Calculated properties

* BiInSe3 [R3m]: HSE06+D3(BJ) cell volume per atom 25.7 Å3/atom